Computed values

sapphire (Al₂O₃), osmium on the aluminum site, charge +2, spin 3/2, about C3 symmetry, nucleus: O with 3 Al at 1.90 to 2.07 Å and 1 Os at 1.91 Å, 1.91 Å from the atom with the most spin, mean of 3 alike; r²SCAN on HSE06 geometries; quadrupole coupling eQVzz/h of ¹⁷O -3.50 MHz; net spin on the atom (in its Voronoi cell) 0.188 electrons
RuAl [Pm3̄m, cubic], vacancy-assisted chromium migration, Ru-site substitutional–vacancy pair, vacancy also on the Ru site; r2SCAN; Bader charge of Cr (in the lowest state) 0.24 e; magnetic moment of Cr (in the lowest state) 3.32 μB; relaxation volume (in the lowest state) 1.7 Å³; shortest Cr-Al distance (in the lowest state) 2.66 Å; shortest Cr-Ru distance (in the lowest state) 2.89 Å
cubic Y₂O₃, native oxygen interstitial neighboring zirconium on the yttrium site, charge 0, spin 1/2, on the Y site with 6 O at a mean 2.28 Å, about C1 symmetry, nucleus: O with 1 O at 2.17 Å, 1 Zr at 2.20 Å and 3 Y at 2.27 to 2.48 Å, 2.17 Å from the atom with the most spin; r²SCAN on HSE06 geometries (remark: this charge is never the stable one); quadrupole coupling eQVzz/h of ¹⁷O -4.88 MHz; net spin on the atom (in its Voronoi cell) 0.346 electrons
surface-bound C₂H₄ on aluminum-terminated Ni₂Al₃(101̄1); r²SCAN+rVV10//rev-vdW-DF2 (remark: the same calculation in rev-vdW-DF2 missed its lab check on binding energies); harmonic free energy of adsorption at 10 Pa (200 °C) -0.56 eV; harmonic free energy of adsorption at 10 Pa (300 °C) -0.31 eV; harmonic free energy of adsorption at 10 Pa (400 °C) -0.07 eV
reaction Ni(Me-amd)2(g) + 4 HCOOH(g) → Ni(s) + 4 HCN(g) + 8 CO(g) + 11 H2(g), Me-amd: N,N'-dimethylacetamidinate; ωB97M-V with measured sublimation enthalpies (remark: this method missed its lab check); reaction enthalpy at 298 K 11.18 eV
the gas-phase oxidative addition Ir(Me-amd)(CO)2 + CH3OH → IrH(Me-amd)(CH3O)(CO)2, Me-amd: N,N'-dimethylacetamidinate; transition-state theory with Eckart tunneling on PBE0-D3(BJ)//ωB97X-D3(BJ) (remark: the same calculation in ωB97M-V missed its lab check on rates; may be far slower at low pressure); log10 of the rate constant in cm³ molecule⁻¹ s⁻¹ (100 °C, high-pressure limit) -35.5; log10 of the rate constant in cm³ molecule⁻¹ s⁻¹ (200 °C, high-pressure limit) -31.2; log10 of the rate constant in cm³ molecule⁻¹ s⁻¹ (300 °C, high-pressure limit) -28.3; log10 of the rate constant in cm³ molecule⁻¹ s⁻¹ (400 °C, high-pressure limit) -26.2
AlN(101̄0) surface with every topmost Al capped by one NH₂ and every topmost N by one H, N atom (in C3H10AlN2O; bonded to H, N and Al; accepting an H bond from N) of the adsorbed product of the step N-AlMe(OiPr)* + N2H4 → N-Al(OiPr)(NHNH2)* + CH4 (earlier: AlMe2(OiPr) monomer binds at N-H and loses Me as CH4), surface coverage 1.08 nm⁻²; r²SCAN on r²SCAN+rVV10 geometries (remark: the product may have lower forms); Bader charge of N (ground state) -1.09 e; Bader charge of N (with the core hole, counting its charge) -0.98 e; adsorbate's gain of Bader electrons with the core hole (which overstates the charge transfer) 0.16
additional indium atom in the amorphous Ta₃N₅ matrix, +3 charge state, average over supercells; PBEsol on r²SCAN geometries (remark: not checked against measurements; a learned potential made the glass; a lower path may be missing); barrier to migrate 10 Å from its lowest site 3.41 eV